Calculated properties

DFT (LDA) gives tetragonal RuIrO4(1 0 0) surface (space group P-42_1m) (6.7 Å slab) a surface energy of 2.56 J m⁻².